Crystal & Space group & Case & experiment & Method & Remark & Theoretical E_gap [eV] \\
\hline
beryllium telluride & P-3m1, trigonal & - & BeTe (F-43m): band gap 2.8 eV (indirect) & DFT-LDA & - & 1.7 \\
AlGa2NP2 & Imm2, orthorhombic & external pressure of 2 GPa & - & HSE06 hybrid DFT & - & 1.2 \\
ordered Sn0.125Si0.875 & P-4m2, tetragonal & ε_biax = +1% in the (001) plane & - & HSE12s & - & 0.8 \\
PtZnLa2O6 & R-3, rhombohedral & - & - & DD-r2SCANH & - & 3.9 \\
ordered SrCaMgAs0.5P1.5 & Cm, monoclinic & - & - & DFT (PBEsol) & - & 0.9 \\
Ag2ScMg & Fm-3m, cubic & - & - & DFT (PBEsol) & - & 0.0 \\
Mg3Rh2PtIn3 & P-62m & - & - & r2SCAN meta-GGA & - & 0.0 \\
Zn4Te3O & P-43m & - & - & HSE06 hybrid DFT & doubtful & 0.6 \\